Calculated properties

- CaRuNiSi2 [I-4m2]: DFT (PBEsol) formation energy -0.73 eV/atom
- CsTlZn2Sb2 [P-3m1], neutral Zn-on-Sb antisite, 24-atom cell: DD-r²SCANH (remark: doubtful: the moment doesn't fit the electron count, so bands are partly filled on this k-mesh) theoretical gap between filled and empty levels 0.000 eV, net spin moment of the cell 0.500 μB, largest spin moment on one atom 0.040 μB
- BaPtPdIn2 [P4/nmm]: r2SCAN meta-GGA lattice constant a 4.795 Å, lattice constant c 10.69 Å
- MgYAuCu [F-43m], (110) surface, 9.5 Å film: HSE06 hybrid DFT work function 3.14 eV